r²SCAN gives interstitial Na in amorphous Ir45Ta55 (relaxed from the largest voids, site-averaged) (remark: a learned potential made the glass) an electrons lost by Na at the lowest-barrier hop's transition state (Bader analysis) of 0.72 e, an atomic volume of Na from Bader analysis, saddle point of the easiest hop of 6.9 Å3, an atomic magnetic moment of Na at the saddle of the minimum-barrier hop of 0 μB and a nearest-neighbor distance of Na at the saddle point of the lowest-barrier hop of 2.59 Å.